{"formula": "amorphous gallium zinc oxide with an atomic Ga:Zn ratio of 2:1", "case": "O atom (bonded to 2 Ga and 1 Zn at 1.86 to 1.98 Å), defect-free, quenched sample 1", "xc": "LAK on r2SCAN geometries", "remark": "such values missed their lab check; a learned potential made the glass", "oxygen-17 quadrupolar coupling C_Q [MHz]": 3.43}